Task: estimate the PBEsol (partly with r2SCAN force constants) + T-matrix and Boltzmann transport result for the Gd_Ga defect in zinc-blende GaAs (F-43m) (neutral charge state, defect density 1×10²⁰ cm⁻³) (remark: the same calculation in r2SCAN missed its lab check; from a small supercell, whose images affect the defect strongly).
Answer: defect contribution to the mean phonon scattering rate at 0.5 THz 0.36 ns⁻¹, defect contribution to the mean phonon scattering rate at 1 THz 95 ns⁻¹, defect contribution to the mean phonon scattering rate at 1.5 THz 66 ns⁻¹, defect contribution to the mean phonon scattering rate at 2 THz 89 ns⁻¹, defect contribution to the mean phonon scattering rate at 3 THz 52 ns⁻¹ and defect contribution to the mean phonon scattering rate at 4 THz 8.9 ns⁻¹

Q: What does PBEsol + Landauer transport give for Cl substituting for Si at the (131) twin boundary in C54 TiSi2 (2.74 solute atoms per nm², with a the shortest axis and c the longest) (remark: the same calculation in r2SCAN missed its lab check on pure metals' clean boundaries; may not be converged)?
A: The ΔγGB (specific resistance change from the clean GB) is -0.060 fΩ m², the RA is 1.86 fΩ m², the R̄ is 53.6 % and the Landauer conductance per unit area is 0.2889 ×10¹⁵ S/m².

Q: What does rev-vdW-DF2 give for CCCHO on Rh(211) (remark: this method missed its lab check)?
A: The formation energy w.r.t. CH4(g) + H2O(g) + H2(g) is 3.63 eV.

Q: What does r2SCAN+rVV10//PBE0-D3(BJ) give for the gas-phase reaction AlI → Al + I (remark: not checked against measurements)?
A: The ΔrH(298 K) is 351.9 kJ/mol.

Task: estimate the r2SCAN on r2SCAN+rVV10 geometries result for a surface Ni atom (bonded to 6 Al and 4 Ni, and to Cl of the adsorbate; 0.1 Å below the adsorbate-free surface's top heavy atom; one of 2 alike) beside adsorbed atomic Cl on bare, unpassivated (110) NiAl (θ = 1.08 nm⁻²).
Answer: initial-state Bader charge of Ni (no core hole) -1.36 e and Bader charge on core-ionised Ni, counting the hole's positive charge -0.59 e

Task: estimate the LAK on r2SCAN geometries result for an O atom (bonded to 2 Ga and 2 Zn; 3.88 Å from the defect) at an O vacancy (charge +2; the missing O was bonded to 2 In and 2 Zn; nearest metals In at 2.4 Å, Zn at 2.4 Å, In at 2.4 Å, Zn at 2.5 Å and Zn at 3.2 Å) in amorphous InGaZnO4 (cooled at 270 K/ps) (remark: such values missed their lab check; a learned potential made the glass).
Answer: ¹⁷O quadrupolar coupling constant C_Q 2.54 MHz

Task: estimate the r2SCAN with HSE06 band edges result for the Zn_i defect in B4C (Cm) (Δμi = 0 for all elements, relative to the elemental phases) (remark: a lower state may be missing; not checked against measurements).
Answer: midgap formation energy 5.42 eV and q minimizing the formation energy E_f(q) at EF = Eg/2 above the VBM 2 e

Task: estimate the ωB97M-V//r2SCAN+rVV10 result for SiHMe3 adsorbed on chlorinated monoclinic HfO2(-111), with 2.3 terminal Cl and 6.9 bridging Cl per nm² (adsorbed without dissociation, 0.76/nm²) (remark: not checked against measurements).
Answer: ΔE_ads (negative means binding) -0.47 eV

Task: estimate the PBE0-D3(BJ)/SMD//B3LYP-D4 with no outer waters result for the displacement of one H2O from [Zn(H2O)6]²⁺(aq) by C3H5O3⁻(aq) to form [Zn(C3H5O3)(H2O)5]⁺(aq) (ligand, in any protonation state: L-lactate) (remark: the same calculation in ωB97M-V/SMD missed its lab check; the method's mean absolute error on like measurements is 8.8 log units).
Answer: log10 K_assoc at T = 25 °C 5.4

Task: estimate the DFT (r2SCAN) result for H interstitial in amorphous In-Ga-Zn-O (In:Ga:Zn = 4:1:1) (average over sites, Fermi energy at the conduction band bottom, with respect to ½H2) (remark: a learned potential made the glass; not checked against measurements; some of its traps are shallow in r2SCAN, and may ionise in a larger cell).
Answer: formation energy in charge state -1 0.97 eV

Q: What does HSE06 on r2SCAN+rVV10 geometries give for 180° domain wall on (010) in ferroelectric orthorhombic Pca2_1 HfO2 with Si substituted for Hf at the wall (Pbca-like wall, tetragonal mode reversed, polar layers in registry, charge state 0, defect at (0, 0, 0) in the nonpolar parent cell, one defect per 106 Å² of wall) (remark: not checked against measurements)?
A: The defect–wall interaction energy, with attraction counted as positive is 0.007 eV and the abs(ΔE) between the two domains is 0.002 eV.

Task: estimate the r2SCAN+rVV10 result for the band of the skeletal bend at N bonded to two C and Hf (mixed with the torsion of CH3 bonded to C; skeletal bend at Hf bonded to Ge and three N; the 3rd highest in wavenumber of 3 such; one mode per cell) at the reacting site after the step Ge-H* + Hf(NEtMe)4 → Ge-Hf(NEtMe)3* + HNEtMe on hydrogen-terminated germanium (100)-(2×1) with one hydrogen atom at each end of every dimer (cell area 1.3 nm²) (remark: the product may have lower forms).
Answer: wave number (harmonic) 327 cm-1 and harmonic frequency with H replaced by D 282 cm-1

Q: What does optB88-vdW//r2SCAN+rVV10 give for the reaction HfCp2Me2 → Hf(C5H5)Me2* + C5H5* (HfCp2Me2 = bis(cyclopentadienyl)dimethylhafnium) on bare Pt(111) (1.07 nm² cell) (remark: not checked against measurements; its electronic state is in doubt)?
A: The energy change of reaction from isolated reactants to adsorbed products is -2.00 eV.

Q: What does transition-state theory on r2SCAN+rVV10 give for a single Ir adatom on Ir(111) with 25% of the surface-layer atoms replaced by Ru (remark: not checked against measurements; the added element's arrangement is assumed)?
A: The k_hop per path along the easiest direction (T = 25 °C) is 780000 s⁻¹, the k_hop per path along the easiest direction (T = 100 °C) is 1.6e+07 s⁻¹, the k_hop per path along the easiest direction (T = 250 °C) is 4.7e+08 s⁻¹ and the k_hop per path along the easiest direction (T = 400 °C) is 3.1e+09 s⁻¹.

Q: What does B3LYP-D4/C-PCM with no outer waters give for aqueous [Zn(H2PO4)(H2O)5]⁺ (octahedral, singlet, ligand bound by 1 phosphoryl O, protonated at phosphoryl O ×2; ligand, in any protonation state: phosphate)?
A: The bond length from Zn to the ligand's phosphoryl O is 2.057 Å, the shortest Zn–O(water) distance is 2.135 Å and the greatest zinc–oxygen bond length to an aqua ligand is 2.167 Å.

Q: What does DFT (LDA) give for anatase TiO2 with 1 Be for Ti and 2 F for O in 8 formula units (lowest arrangement found, stress-free, space group P1, the ideal anatase cell's axes a ≤ b) (remark: not checked against measurements; includes local shifts around the defects)?
A: The mean polar displacement Δ_Ti along a is 0.010 Å, the average polar shift of Ti in the b direction is 0.007 Å and the average c-axis polar displacement of titanium atoms is 0.069 Å.